{"compound": "hexagonal BaSr9Ca4", "space_group": "P6_3/mmc", "method": "r²SCAN", "magnetic moment per atom [μ_B/atom]": 0.00}
{"compound": "kieserite-type MnSeO4·H2O", "method": "r2SCAN+U", "magnetic moment per atom [μ_B/atom]": 0.00}
{"compound": "monoclinic NaTl2PuF6", "space_group": "C2/m", "method": "r²SCAN", "magnetic moment per atom [μ_B/atom]": 0.50}
{"compound": "monoclinic V3CrRh6", "space_group": "P2_1/m", "method": "r²SCAN", "magnetic moment per atom [μ_B/atom]": 0.00}
{"compound": "monoclinic Tl2MnCl5", "space_group": "Cm", "method": "r2SCAN+U+rVV10", "magnetic moment per atom [μ_B/atom]": 0.50}
{"compound": "rhombohedral YBiFe2O6", "space_group": "R3", "method": "r2SCAN+U", "magnetic moment per atom [μ_B/atom]": 0.00}
{"compound": "orthorhombic Fe2Co3Ni", "space_group": "Cmmm", "method": "r²SCAN", "magnetic moment per atom [μ_B/atom]": 1.99}
{"compound": "Cu3(SeO3)2F2", "space_group": "C2/m", "method": "r2SCAN+rVV10", "magnetic moment per atom [μ_B/atom]": 0.00}
{"compound": "triclinic TlPuHF6", "space_group": "P1", "method": "r²SCAN", "magnetic moment per atom [μ_B/atom]": 0.44}
{"compound": "Ca2Fe12P7", "space_group": "Pm", "method": "r²SCAN", "magnetic moment per atom [μ_B/atom]": 0.01}
{"compound": "ScNi15Zn4", "space_group": "P4/mmm", "method": "r²SCAN", "magnetic moment per atom [μ_B/atom]": 0.33}
{"compound": "RbLi6NpO6", "space_group": "R-3m", "method": "r²SCAN", "magnetic moment per atom [μ_B/atom]": 0.14}